Task: estimate the DFT (r2SCAN) result for trigonal KPtO6I (P312) (+1.5% biaxial strain in (11-20), no Poisson relaxation).
Answer: low-frequency dielectric constant 7.1